Formula	Space group	Case	Theory	Result
HfRh6Ge3P	P-6m2	As substituting for Ge, 1 in 9	optB88-vdW	DOS within ~0.4 eV of E_F 0.479 states/eV per atom
AsP3	R3m	-	optB88-vdW	DOS within ~0.4 eV of E_F 0.172 states/eV per atom
InPt9Ti2	P4/mmm	v_Pt⁰ (site 3 of 4), 24 atoms/cell	r2SCAN	DOS within ~0.4 eV of E_F 0.431 states/eV per atom
Ge5Si2C	Cmm2	neutral Ge interstitial, 32-atom cell	HSE03	DOS within ~0.4 eV of E_F 0.199 states/eV per atom
Ru7Co	P-6m2	Fe substituting for Ru (site 4 of 4), 14.3% Fe	HSE06	DOS within ~0.4 eV of E_F 0.582 states/eV per atom; spin polarization near the Fermi level -1.33 %; cell spin magnetic moment 4.451 μB; maximum local spin moment 3.274 μB
Al4Pt2TaTi	Pmm2	-	AM05	DOS within ~0.4 eV of E_F 0.682 states/eV per atom
NbTiZn2	P4/mmm	v_Ti⁰, 32 atoms/cell	PBEsol	DOS within ~0.4 eV of E_F 0.778 states/eV per atom
AlCuV2	P4/mmm	Ag_Cu, substitution level 1/8	BEEF-vdW	DOS within ~0.4 eV of E_F 0.899 states/eV per atom